DFT results

crystal	symmetry	system	method	computed band gap [eV]	experimental value
cubic perovskite CsZnF3	-	-	HSE03	5.88	-
C	P43212	-	GGA-PBE	5.00	C (diamond II, Fd-3m): band gap = 5.47 eV
GeSi2N4	Pm	external pressure of 15 GPa	MS2	4.42	-
Pb2O3	Cmcm	-	PBE+D3	0.72	-